Simulation summary

| Crystal | Space group | Functional | Formation enthalpy [eV/atom] |
|---|---|---|---|
| Bi<sub>2</sub>Sb<sub>2</sub>Te<sub>3</sub> | R-3m, rhombohedral | r²SCAN+rVV10 | -0.18 |
| PrNiGe<sub>2</sub> | Cmcm, orthorhombic | r²SCAN | -0.78 |
| W<sub>2</sub>Mo<sub>5</sub> | R-3m, rhombohedral | r²SCAN | 0.00 |
| CrNi<sub>31</sub> | I4/mmm, tetragonal | r²SCAN | 0.01 |
| Nd<sub>2</sub>MnGaO<sub>6</sub> | P2<sub>1</sub>/c, monoclinic | r²SCAN | -2.95 |
| BiGa<sub>32</sub>Al<sub>15</sub>O<sub>72</sub> | P3, trigonal | r²SCAN | -2.41 |
| SrSc<sub>2</sub>O<sub>4</sub> | Cmcm, orthorhombic | r²SCAN+rVV10 | -3.69 |
| LuCoC2 | Amm2 | r²SCAN | -0.37 |